formula & symmetry & case & functional & substitution energy [eV] \\
\hline
monoclinic ordered Hf$_{0.4}$Zr$_{0.2}$Ti$_{0.4}$N & #12 & Mo at the Ti position (Mo$_{\mathrm{Ti}}$), 1-in-6 replacement & DFT-PBEsol & 2.8 \\
trigonal GeSi$_{4}$C & #156 & In at the Ge position (In$_{\mathrm{Ge}}$), ε$_{biaxial}$ = -2%, strain plane (0001) in the ordered-cell basis, doping level 1/4 & DFT-PBEsol & 1.1 \\